{"formula": "Ba4LaTa3O12", "sg": "Im-3m", "xc": "r2SCAN", "unscreened plasma energy of free electrons [eV]": 3.00, "lowest plasmon [eV]": 1.38, "width of clear window above plasmon [eV]": 0.00, "sunlight absorbed by an opaque piece [%]": 73, "daylight through a 10 nm film [%]": 96, "mean interband ε2 from 800 to 2500 nm": 0.69}
{"formula": "C18H11F", "sg": "P21, #4", "xc": "r²SCAN+rVV10", "hole mass (along a) [m_e]": 4.3, "hole mass (along b) [m_e]": 5.3}
{"formula": "AuAgTe2Se2", "sg": "P2/c, #13", "xc": "r²SCAN+rVV10", "states at the Fermi level per eV per atom of its element (Ag 4d)": 0.020, "states at the Fermi level per eV per atom of its element (Au 5d)": 0.024, "states at the Fermi level per eV per atom of its element (Te 5s)": 0.001, "states at the Fermi level per eV per atom of its element (Te 5p)": 0.062, "states at the Fermi level per eV per atom of its element (Se 4p)": 0.052}
{"formula": "SnGaPd14", "sg": "P4/mmm, #123", "xc": "r2SCAN", "volume [Å³/atom]": 15.1}
{"formula": "ZrYSr2O6", "sg": "P21/c, #14", "xc": "r2SCAN", "mean Bader charge (Sr) [e]": 1.61, "mean Bader charge (Y) [e]": 2.20, "mean Bader charge (Zr) [e]": 2.64, "mean Bader charge (O) [e]": -1.35}
{"formula": "K2RuN3O5Cl3", "sg": "P21/m, #11", "xc": "r2SCAN", "theoretical least direct gap [eV]": 2.52}
{"formula": "Sr2OSe", "sg": "P4/nmm, #129", "xc": "r²SCAN+rVV10 shifted to the HSE06 gap", "onset of direct absorption at 1 per μm [eV]": 3.80, "theoretical onset above band gap [eV]": 0.38, "onset of direct absorption at 10 per μm [eV]": 4.26, "direct absorption at 589 nm [per μm]": 0.00, "efficiency of an ideal solar cell 0.5 μm thick by direct absorption [%]": 0.3}
{"formula": "RuRaTeO6", "sg": "P312, #149", "xc": "r²SCAN shifted to the HSE06 gap", "theoretical onset above band gap [eV]": 0.04, "onset of direct absorption at 10 per μm [eV]": 2.27, "direct absorption at 589 nm [per μm]": 0.00, "efficiency of an ideal solar cell 0.5 μm thick by direct absorption [%]": 16.2}